A neutral K interstitial in K2Sn2O3 [I213] (28-atom cell) was studied in WC, where its theoretical largest gap near EF equals 1.135 eV and its theoretical energy separation between the highest filled and lowest empty states equals 0.000 eV. Within r²SCAN, InScN2 [P3m1] is found to have a theoretical largest gap near EF of 1.791 eV and a theoretical energy separation between the highest filled and lowest empty states of 1.791 eV. Within r²SCAN, Mg substituting for Al (site 2 of 4) in InGaAl2N4 [Cm] (1 in 8) is found to have a theoretical largest gap near EF of 2.251 eV and a theoretical energy separation between the highest filled and lowest empty states of 0.000 eV. Si at the Al position (Si_Al) in AlGa2P2As [P3m1] (1-in-4 replacement) was studied in LAK, where its theoretical largest gap near EF equals 1.896 eV and its theoretical energy separation between the highest filled and lowest empty states equals 0.000 eV. Mg6SeSTe4 [C2/m] was studied in PBE0, where its theoretical largest gap near EF equals 1.748 eV and its theoretical energy separation between the highest filled and lowest empty states equals 1.748 eV. cubic perovskite potassium trifluoromagnesate was studied in DFT-LDA, where its theoretical largest gap near EF equals 7.281 eV and its theoretical energy separation between the highest filled and lowest empty states equals 7.281 eV. A neutral S vacancy (next to 4 Cd) in MgCd5S3Te3 [Pm] (24-atom cell) was studied in HSE06@PBE, where its theoretical largest gap near EF equals 1.581 eV and its theoretical energy separation between the highest filled and lowest empty states equals 1.581 eV. Within PBE0, MoWSe2Te2 [P3m1] is found to have a theoretical largest gap near EF of 1.730 eV and a theoretical energy separation between the highest filled and lowest empty states of 1.730 eV.